Compound & Symmetry & Case & Theory & Remark & Result \\
\hline
CoNi3Cu3 & R3m & Ag substituting for Cu (next to 9 Cu and 3 Ni), 16.7% Ag & PBEsol & - & density of states N(E) averaged over approximately E$_F$ ± 0.4 eV 1.007 states/eV per atom; spin polarization near E$_F$ -54.35 %; cell spin magnetic moment 6.497 μ_B; maximum spin magnetic moment on a single atom 1.663 μ_B \\
Zr$_7$P$_4$ & P$\bar{1}$ & Se substituting for P ($\mathrm{Se_{P}}$) (site 4 of 4), 1 in every 16 substituted & HISS & - & density of states N(E) averaged over approximately E$_F$ ± 0.4 eV 0.436 states/eV per atom \\
Mo$_3$Si$_4$ & I4/mmm & - & LDA & - & density of states N(E) averaged over approximately E$_F$ ± 0.4 eV 0.263 states/eV per atom \\
In$_3$Ni$_2$ & P$\bar{3}$m1 & Ir substituting for Ni ($\mathrm{Ir_{Ni}}$), 1 in every 12 substituted & PBEsol & - & density of states N(E) averaged over approximately E$_F$ ± 0.4 eV 0.355 states/eV per atom \\
ZnPd$_6$Nb & P4/mmm & neutral Zn-site vacancy ($\mathrm{V_{Zn}}$), supercell of 32 atoms & PBEsol & - & density of states N(E) averaged over approximately E$_F$ ± 0.4 eV 0.659 states/eV per atom \\
SnNiPdZr & F$\bar{4}$3m & neutral Zr-site vacancy ($\mathrm{V_{Zr}}$), supercell of 32 atoms & r²SCAN & - & density of states N(E) averaged over approximately E$_F$ ± 0.4 eV 0.513 states/eV per atom \\
IrUSi$_3$ & I4mm & - & r²SCAN & - & density of states N(E) averaged over approximately E$_F$ ± 0.4 eV 0.612 states/eV per atom; spin polarization near E$_F$ 53.52 %; maximum spin magnetic moment on a single atom 2.382 μ_B \\
SrMnP & P4/nmm & - & HSE06 & doubtful: it relaxed to a cell whose proportions differ from the given one's by over 8% & density of states N(E) averaged over approximately E$_F$ ± 0.4 eV 0.257 states/eV per atom; spin polarization near E$_F$ -42.90 %; maximum spin magnetic moment on a single atom 4.261 μ_B \\
MoNb$_4$Si$_3$ & C2/c & - & HSE06 & - & density of states N(E) averaged over approximately E$_F$ ± 0.4 eV 0.463 states/eV per atom \\
AlCu$_4$Sr$_2$Ge$_3$ & C222 & Pd substituting for Cu ($\mathrm{Pd_{Cu}}$) (site 3 of 3), 1 in every 12 substituted & HSE12 & - & density of states N(E) averaged over approximately E$_F$ ± 0.4 eV 0.329 states/eV per atom \\
CuMoZr$_2$ & Fm$\bar{3}$m & neutral interstitial H atom ($\mathrm{H_{i}}$), supercell of 32 atoms & PBEsol & - & density of states N(E) averaged over approximately E$_F$ ± 0.4 eV 0.708 states/eV per atom \\
TaB & Cmcm & Nb substituting for Ta ($\mathrm{Nb_{Ta}}$), Nb doping level: 12.5% & PBEsol & - & density of states N(E) averaged over approximately E$_F$ ± 0.4 eV 0.212 states/eV per atom \\
InIr$_2$Ti$_2$ & P4/mbm & neutral Ti antisite on the In site ($\mathrm{Ti_{In}}$), supercell of 30 atoms & HSEsol & - & density of states N(E) averaged over approximately E$_F$ ± 0.4 eV 0.420 states/eV per atom \\
Al$_3$FeRu$_4$ & P4/mmm & Mn substituting for Fe ($\mathrm{Mn_{Fe}}$), 1 in every 4 substituted & r²SCAN & - & density of states N(E) averaged over approximately E$_F$ ± 0.4 eV 0.576 states/eV per atom; spin polarization near E$_F$ 2.59 %; cell spin magnetic moment 0.433 μ_B; maximum spin magnetic moment on a single atom 2.912 μ_B \\
ordered YIn$_{0.2}$Al$_{0.8}$ & P4/mmm & neutral Al-site vacancy ($\mathrm{V_{Al}}$) (site 1 of 2), supercell of 40 atoms & r²SCAN & - & density of states N(E) averaged over approximately E$_F$ ± 0.4 eV 0.451 states/eV per atom \\
Co$_3$ZrSi$_2$ & P6/mmm & - & r²SCAN+SOC & - & density of states N(E) averaged over approximately E$_F$ ± 0.4 eV 0.564 states/eV per atom \\
Rh$_6$YbP$_4$ & P3 & Se substituting for P ($\mathrm{Se_{P}}$) (9-fold site), 1 in every 12 substituted & PBEsol & - & density of states N(E) averaged over approximately E$_F$ ± 0.4 eV 1.717 states/eV per atom \\
ordered Sn$_{0.125}$Ge$_{0.8125}$Si$_{0.0625}$ & Cm & - & r²SCAN & - & density of states N(E) averaged over approximately E$_F$ ± 0.4 eV 0.041 states/eV per atom \\
Ag6InAl & R-3 & neutral In vacancy, 32-atom cell & HISS & - & density of states N(E) averaged over approximately E$_F$ ± 0.4 eV 0.255 states/eV per atom \\
ordered Ti$_5$Ge$_{1.5}$Si$_{1.5}$ & Amm2 & - & LDA & - & density of states N(E) averaged over approximately E$_F$ ± 0.4 eV 0.741 states/eV per atom \\
Ta3NbW4 & Pmmm & Ti substituting for Nb, 1 in 4 & vdW-DF-cx & - & density of states N(E) averaged over approximately E$_F$ ± 0.4 eV 0.796 states/eV per atom \\
Ag$_6$Pt$_5$ & Cm & Au substituting for Pt ($\mathrm{Au_{Pt}}$) (next to 8 Ag and 4 Pt), 1 in every 15 substituted & PBEsol & - & density of states N(E) averaged over approximately E$_F$ ± 0.4 eV 0.527 states/eV per atom \\
β-AlNi & - & - & LDA & - & density of states N(E) averaged over approximately E$_F$ ± 0.4 eV 0.436 states/eV per atom \\
MnTi3C2As2 & P3m1, #156 & - & PBEsol & - & density of states N(E) averaged over approximately E$_F$ ± 0.4 eV 0.461 states/eV per atom; spin polarization near E$_F$ 4.48 %; maximum spin magnetic moment on a single atom 1.533 μ_B \\